{"compound": "the reaction Ta(CH3)3Cl2* + H* → Ta(CH3)2Cl2* + CH4* on Al-terminated Al3Ta(110) precovered with 17.2 H per nm²", "system": "1.4 nm² cell", "method": "optB88-vdW//rev-vdW-DF2", "remark": "the same calculation in rev-vdW-DF2 missed its lab check on clean surfaces' barriers; the barrier may be too high, as the path starts above the reactants' lowest state; the surface itself rearranges; the layer rearranges into a higher form than its reference, and a lower one may exist; the search may have missed a lower arrangement of the layer; may include a further rebuilding of the surface; the clean surface was searched harder than the layer; it binds differently on the clean surface", "coverage-induced shift of the transition-state energy from its clean-surface value, both relative to the gas phase [eV]": 2.17}
{"compound": "cubic Al₈SbAs₇", "space_group": "F-43m", "system": "Crᵢ defect, ordered alloy", "method": "HSE06", "remark": "a lower state may be missing; less sure for a partly filled d or f shell; a charge may not be stable; this method missed its lab check", "(1+/2+) defect level above the top of the valence band [eV]": 0.03, "(1+/2+) defect level below the bottom of the conduction band [eV]": 1.63}